{"compound": "PbSi5N8", "space_group": "Pm", "method": "PET-OMAD-S (machine-learned potential)", "lowest optical phonon at the zone centre (negative if imaginary) [cm⁻¹]": 71.82}